Calculated properties

When the NiAl(110)/TaN(111)/NiAl(110) sandwich with CsCl-type NiAl and 3 atomic planes of Ta-terminated rock-salt TaN (written from the bottom layer up, lattice-matched with 8:11:8 surface cells, strains up to 2.4%, close-packed rows misoriented by 8° at the lower interface and 8° at the upper) is calculated with r2SCAN (remark: an idealized interface), the perpendicular distance from the topmost atomic plane of TaN to the first atomic plane of the NiAl above is 2.28 Å, the minimum N–Al separation across the TaN/upper NiAl interface is 3.55 Å, the minimum N–Ni separation across the TaN/upper NiAl interface is 3.48 Å, the minimum Ta–Al separation across the TaN/upper NiAl interface is 2.65 Å and the minimum Ta–Ni separation across the TaN/upper NiAl interface is 2.45 Å.

We ran r2SCAN on the body-centred cubic W(110) contact with a 7-atomic-layer rocksalt-structure TaN(111) interlayer, Ta-terminated (written from the bottom layer up, lattice-matched with 6:5:6 surface cells, strains up to 1.3%, close-packed rows misoriented by 19° at the lower interface and 19° at the upper) (remark: an idealized interface) and found that its TaN/upper W interfacial interlayer spacing is 2.40 Å, its shortest N–W interatomic distance at the upper W/TaN interface is 3.65 Å and its shortest Ta–W interatomic distance at the upper W/TaN interface is 2.63 Å.

When the Ti-terminated rock-salt TiN(111) / C11b MoSi2(110) junction (listed from the bottom up, matched at 7:3 surface cells, strained by up to 0.6%, each crystal's close-packed rows turned from the last one's by 19°) is calculated with r2SCAN (remark: an idealized interface), the interlayer spacing (between the lower TiN and the upper MoSi2) is 2.32 Å, the shortest N–Si distance across the lower TiN/upper MoSi2 interface is 3.41 Å, the shortest N–Mo distance across the lower TiN/upper MoSi2 interface is 3.65 Å, the shortest Ti–Si distance across the lower TiN/upper MoSi2 interface is 2.47 Å and the shortest Ti–Mo distance across the lower TiN/upper MoSi2 interface is 2.64 Å.

We ran r2SCAN on the rock-salt TiN(001) / Al-terminated θ-CuAl2(110) junction (stack order bottom → top, 12:5 coincidence-lattice match, strained by at most 2.2%, twist angle 16° between consecutive crystals' close-packed rows) (remark: an idealized interface; a lower structure may exist) and found that its interlayer spacing (between the lower TiN and the upper CuAl2) is 2.08 Å, its shortest N–Al distance across the lower TiN/upper CuAl2 interface is 1.89 Å, its shortest N–Cu distance across the lower TiN/upper CuAl2 interface is 1.94 Å, its shortest Ti–Al distance across the lower TiN/upper CuAl2 interface is 2.79 Å and its shortest Ti–Cu distance across the lower TiN/upper CuAl2 interface is 2.61 Å.

When the L12 Al3Sc(111) / 3 atomic planes of Ta-terminated rock-salt TaN(111) / L12 Al3Sc(111) junction (layers given from bottom to top, coincidence supercell of 4:13:4 surface cells, strain ≤ 2.1%, close-packed directions rotated by 14° then 14° from one crystal to the next, both leads in the same orientation) is calculated with r2SCAN (remark: an idealized interface), the interlayer spacing at the bottom Al3Sc/TaN interface is 2.41 Å, the nearest-neighbor Al-N distance (shortest) across the lower TaN/Al3Sc interface is 3.58 Å, the nearest-neighbor Al-Ta distance (shortest) across the lower TaN/Al3Sc interface is 2.65 Å, the nearest-neighbor Sc-N distance (shortest) across the lower TaN/Al3Sc interface is 3.77 Å and the nearest-neighbor Sc-Ta distance (shortest) across the lower TaN/Al3Sc interface is 2.84 Å.

We ran r2SCAN on the fcc Ir(111) / Pd3Si-terminated Fe2P-type Pd2Si(0001) junction (stack order bottom → top, 16:3 coincidence-lattice match, strained by at most 1.5%, twist angle 21° between consecutive crystals' close-packed rows) (remark: an idealized interface) and found that its interlayer separation at the Ir/Pd2Si interface, Ir underneath is 2.22 Å, its interfacial Ir-Si bond length (shortest), lower Ir and upper Pd2Si is 2.27 Å and its interfacial Ir-Pd bond length (shortest), lower Ir and upper Pd2Si is 2.65 Å.

When the fcc Rh(111) / 7 atomic planes of N-terminated rock-salt TiN(111) / fcc Rh(111) junction (listed from the bottom up, matched at 9:7:9 surface cells, strained by up to 1.2%, each crystal's close-packed rows turned from the last one's by 19° then 19°, the two leads twinned) is calculated with r2SCAN (remark: an idealized interface), the interlayer spacing between the lower Rh and the TiN is 1.88 Å, the d_min(Rh-N) between the bottom Rh and the TiN is 1.98 Å and the d_min(Rh-Ti) between the bottom Rh and the TiN is 2.91 Å.

When the junction formed by inserting 7 atomic layers of (110)-oriented bcc molybdenum between two (110) faces of bcc tungsten (stacking listed from the bottom, up to 0.4% strain, close-packed rows aligned) is calculated with r2SCAN (remark: an idealized interface), the W–Mo interlayer distance (W underneath) is 2.23 Å and the shortest distance from atoms of the lower W slab to atoms of the Mo layer is 2.73 Å.

We ran r2SCAN on the Re(hcp)/W(bcc) interface in the (0001)/(110) orientation (stack order bottom → top, 15:14 coincidence-lattice match, strained by at most 0.7%, twist angle 11° between consecutive crystals' close-packed rows) (remark: an idealized interface) and found that its interlayer spacing at the Re (bottom)/W (top) interface is 2.19 Å and its min. interfacial d(Re-W) (bottom Re to top W) is 2.60 Å.

We ran r2SCAN on the fcc Cu(111) / 1 atomic plane of hcp Ru(0001) / fcc Cu(111) junction (listed from the bottom up, matched at 13:12:13 surface cells, strained by up to 1.8%, each crystal's close-packed rows turned from the last one's by 16° then 16°, the two leads aligned) (remark: an idealized interface; a layer is distorted or partly rebuilt; a lower structure may exist) and found that its Cu–Ru interlayer distance (Cu underneath) is 2.18 Å and its shortest distance from atoms of the lower Cu slab to atoms of the Ru layer is 2.57 Å.

We ran r2SCAN on the Ta-terminated rock-salt TaN(111) / hcp Ru(0001) junction (stack order bottom → top, 3:4 coincidence-lattice match, strained by at most 0.2%, twist angle 30° between consecutive crystals' close-packed rows) (remark: an idealized interface) and found that its interlayer spacing (between the lower TaN and the upper Ru) is 2.21 Å, its shortest N–Ru distance across the interface between the lower TaN and upper Ru slabs is 3.63 Å and its shortest Ta–Ru distance across the interface between the lower TaN and upper Ru slabs is 2.45 Å.

When the MnP-type NiSi(010) / 4 atomic planes of bcc Mo(110) / MnP-type NiSi(010) junction (listed from the bottom up, matched at 3:13:3 surface cells, strained by up to 3.3%, each crystal's close-packed rows turned from the last one's by 1° then 1°) is calculated with r2SCAN (remark: an idealized interface; a lower structure may exist), the interlayer spacing (between the lower NiSi and the Mo) is 2.16 Å, the closest Si–Mo contact between the molybdenum layer and the NiSi below it is 2.47 Å and the closest Ni–Mo contact between the molybdenum layer and the NiSi below it is 2.45 Å.